First-principles data

- trimethylsilylated α-cristobalite SiO₂(101) (2.4 OSiMe3/nm², 2.4 OH/nm²), Hf atom (bonded to 4 Cl, and to O of the surface) of intact adsorbed HfCl4, adsorbate coverage of 0.61 per nm²: PBEsol ΔSCF on r2SCAN+rVV10 geometries (remark: not checked against measurements; one of several forms of this termination; less sure for a transition metal in a compound) hafnium 4f7/2 core-electron binding energy shift (ΔCEBE) from Hf bonded to 4 Cl in gaseous HfCl₄ -1.61 eV
- zirconium(IV) silicate (ZrSiO₄) (I4₁/amd), oxygen–silicon divacancy, ground-state configuration in each charge state: r2SCAN (remark: not checked against measurements) defect relaxation volume in charge state -3 at E_F = E_VBM 8.8 Å³, V_rel (q = -3, E_F = CBM) -4.5 Å³